* hydroxylated α-cristobalite SiO2(101) (single silanols, 4.9 OH/nm²), surface O atom (bonded to Si, and to Si of the adsorbate; level with the adsorbate-free surface's top heavy atom) beside the adsorbed product of the step O-H* + SiH2(NEt2)2 → O-SiH2(NEt2)* + HNEt2, surface coverage 0.61 nm⁻²: PBEsol ΔSCF on r2SCAN+rVV10 geometries (remark: its lab check passed, but had no case like this; the product may have lower forms) BE(O 1s) relative to E_vac of the surface prior to adsorption (single-line experimental calibration) 537.95 eV, O 1s core-level shift with respect to the substrate line 0.00 eV